According to DFT (r2SCAN), an O vacancy with added N near the interface of amorphous SiO2 on amorphous InGaZnO4 (5.6 Å into the amorphous SiO2 from interface 1) (remark: one site in one model; a metastable level in HSE06; the same calculation in HSE06 missed its lab check) has a (+2/+1) charge transition level above the a-InGaZnO4 VBM of 0.73 eV and a (+1/0) charge transition level above the a-InGaZnO4 VBM of 0.03 eV.